First-principles data

## tetragonal HgCs$_{2}$GeSe$_{4}$ (I$\bar{4}$)
GGA-PBEsol results
mean electron effective mass: 0.31 m_e

## tetragonal CuScOS (P4/nmm)
r2SCAN meta-GGA results
remark: doubtful
mean electron effective mass: 1.64 m_e